cubic PrB6(111) contact to trigonal Pd3P2S8(0001); r2SCAN+rVV10 with HSE06 band edges (remark: this method failed a lab check: a barrier's change between two metals on one substrate; 4f levels left out); Schottky barrier Φn 0.378 eV; Schottky barrier Φp 2.15 eV
Nb/CdSe(000-1) metal-semiconductor junction; r2SCAN with HSE06 band edges (remark: this method failed a lab check: a barrier's change between two contacts on one III–V crystal; this method failed a lab check: a barrier's change between two nitrides or other such compounds on Si or Ge); Schottky barrier Φn 0.0401 eV; Schottky barrier Φp 1.37 eV
monoclinic CuAl(001) contact to rock-salt MgO(100); r2SCAN+rVV10 with HSE06 band edges (remark: this method failed a lab check: a barrier's change between two metals on one substrate); Schottky barrier Φn 3.07 eV; Schottky barrier Φp 3.62 eV
NiGe on Ge(110); r2SCAN with HSE06 band edges; Schottky barrier Φn 0.566 eV; Schottky barrier Φp 0.0869 eV; vs expt.: NiGe on Ge: Schottky barrier for electrons = 0.5 eV (single crystal, (100) face, n-type, ideality factor 1.49, current-voltage), Schottky barrier for holes = 0.1 eV (film, 298 K, no sulfur segregation, approximate, I-V thermionic emission)
Fm-3m Al(111) on P63/mmc BaNiO3(10-10); r2SCAN+rVV10 with HSE06 band edges (remark: this method failed a lab check: a barrier's change between two metals on one substrate); Schottky barrier Φn 0.582 eV; Schottky barrier Φp 2.61 eV
orthorhombic PdSi(011) contact to rock-salt NaI(100); r2SCAN+rVV10 with HSE06 band edges (remark: this method failed a lab check: a barrier's change between two metals on one substrate); Schottky barrier Φn 2.10 eV; Schottky barrier Φp 2.37 eV
hexagonal WC(10-10) contact to monoclinic HfO2(11-1); r2SCAN+rVV10 with HSE06 band edges (remark: this method failed a lab check: a barrier's change between two metals on one substrate); Schottky barrier Φn 2.92 eV; Schottky barrier Φp 2.75 eV
interface between Pt3Sn(111) and rock salt-type LiF(001); r2SCAN+rVV10 with HSE06 band edges; Schottky barrier Φn 6.73 eV
C15 MgCu2(110) contact to orthorhombic SrGd2O4(001); r2SCAN+rVV10 with HSE06 band edges (remark: this method failed a lab check: a barrier's change between two metals on one substrate; 4f levels left out); Schottky barrier Φn 1.84 eV; Schottky barrier Φp 3.25 eV
Be/GaP(110) metal-semiconductor junction; r2SCAN with HSE06 band edges (remark: this method failed a lab check: a barrier's change between two contacts on one III–V crystal; this method failed a lab check: a barrier's change between two nitrides or other such compounds on Si or Ge); Schottky barrier Φn 0.908 eV; Schottky barrier Φp 1.33 eV
Cu/ZnS(001) metal-semiconductor junction; r2SCAN with HSE06 band edges (remark: this method failed a lab check: a barrier's change between two contacts on one III–V crystal; this method failed a lab check: a barrier's change between two nitrides or other such compounds on Si or Ge); Schottky barrier Φn 1.45 eV; Schottky barrier Φp 1.91 eV; vs expt.: Cu on ZnS: Schottky barrier for electrons = 1.75 eV (300 K, n-type; average where reported values spread)
rock-salt NdTe(100) contact to cubic CaO(100); r2SCAN+rVV10 with HSE06 band edges (remark: this method failed a lab check: a barrier's change between two metals on one substrate; 4f levels left out); Schottky barrier Φn 1.33 eV; Schottky barrier Φp 3.98 eV
L12 CuAu3(100) contact to cubic SrTiO3(100); r2SCAN+rVV10 with HSE06 band edges (remark: this method failed a lab check: a barrier's change between two metals on one substrate); Schottky barrier Φn 0.224 eV; Schottky barrier Φp 3.11 eV
orthorhombic Pd3Te2(010) contact to cubic NaCl(100); r2SCAN+rVV10 with HSE06 band edges (remark: this method failed a lab check: a barrier's change between two metals on one substrate); Schottky barrier Φn 2.76 eV; Schottky barrier Φp 3.92 eV
fcc Pt(100) contact to orthorhombic PbBi2S4(001); r2SCAN+rVV10 with HSE06 band edges (remark: this method failed a lab check: a barrier's change between two metals on one substrate); Schottky barrier Φn 0.0350 eV; Schottky barrier Φp 1.25 eV
P41212 Ti5Si4(001) on Fm-3m Rb2S(111); r2SCAN+rVV10 with HSE06 band edges (remark: this method failed a lab check: a barrier's change between two metals on one substrate); Schottky barrier Φn 0.314 eV; Schottky barrier Φp 2.65 eV
fcc Al(100) contact to tetragonal Ba4Sb2O(001); r2SCAN+rVV10 with HSE06 band edges (remark: this method failed a lab check: a barrier's change between two metals on one substrate); Schottky barrier Φn 0.635 eV; Schottky barrier Φp 0.321 eV
rutile IrO2(101) contact to tetragonal GeO2(101), lattice match 2; r2SCAN+rVV10 with HSE06 band edges (remark: this method failed a lab check: a barrier's change between two metals on one substrate); Schottky barrier Φn 1.34 eV; Schottky barrier Φp 2.41 eV
fcc Ni(100) contact to cubic BaTe(100); r2SCAN+rVV10 with HSE06 band edges (remark: this method failed a lab check: a barrier's change between two metals on one substrate); Schottky barrier Φn 0.233 eV; Schottky barrier Φp 1.81 eV
fcc Al(111) contact to wurtzite-derived Zn2PN3(100); r2SCAN+rVV10 with HSE06 band edges (remark: this method failed a lab check: a barrier's change between two metals on one substrate); Schottky barrier Φn 1.43 eV; Schottky barrier Φp 2.78 eV
P-6m2 WN(10-10) on Fd-3m Ge(111), fit 3; r2SCAN+rVV10 with HSE06 band edges (remark: this method failed a lab check: a barrier's change between two metals on one substrate); Schottky barrier Φn 0.747 eV; Schottky barrier Φp -0.0756 eV
ZrSi2-type HfGe2(010) contact to c-BN(110); r2SCAN+rVV10 with HSE06 band edges (remark: this method failed a lab check: a barrier's change between two metals on one substrate); Schottky barrier Φn 2.58 eV; Schottky barrier Φp 3.21 eV
cubic YB12(110) contact to cubic ZnS(110); r2SCAN+rVV10 with HSE06 band edges (remark: this method failed a lab check: a barrier's change between two metals on one substrate); Schottky barrier Φn 0.534 eV; Schottky barrier Φp 2.87 eV
fcc Au(100) contact to tetragonal GeO2(100); r2SCAN+rVV10 with HSE06 band edges (remark: this method failed a lab check: a barrier's change between two metals on one substrate); Schottky barrier Φn -0.220 eV; Schottky barrier Φp 3.97 eV